Simulation summary

Compound  Space group  Case  expt.  Method  Remark  Result
CsSr2AsCl2  P-6m2  -  -  MACE-MPA-0 (machine-learned potential)  -  lowest optical phonon at the zone centre (negative if imaginary) 24.58 cm⁻¹
SeTeZn₂  #156  -  -  DFT-PBE  -  elastic Debye temperature 234.8 K
TiMoRu2  P4/mmm  +1% uniaxial strain along [001]  -  AM05  -  density of states within about 0.2 eV of the Fermi level 0.774 states/eV per atom; mean Fermi velocity 4.322 10⁵ m/s
L12 CuNi₃  -  -  -  revPBE  -  formation energy 0.0 eV per atom
AgNO₃  #160  same cell size and shape as KNO₃  -  HSE06@PBE  -  calculated smallest direct gap 4.035 eV
FePt₃  #123  +2.4% (001) biaxial strain  unstrained FePt3 (Cu3Au type, Pm-3m): ordered moment 3.3 μB (for Fe, 0 K, saturation moment)  DFT-PBE  -  density of states within about 0.4 eV of the Fermi level 0.987 states/eV per atom; largest spin moment on one atom 3.312 μB; energy relative to the unstrained cell 12.68 meV/atom; mean in-plane stress, positive in tension 5.183 GPa
Cr₃STi₃  #8  +2.4% (010) biaxial strain  -  PET-MAD-S 1.6 (machine-learned potential)  -  energy relative to the unstrained cell 10.42 meV/atom; mean in-plane stress, positive in tension 4.861 GPa
AsNb₂P  #44  +1% (100) biaxial strain  -  PBE+SOC  doubtful: the k-mesh, or the interpolation on it, may be too coarse  mean Fermi velocity 3.217 10⁵ m/s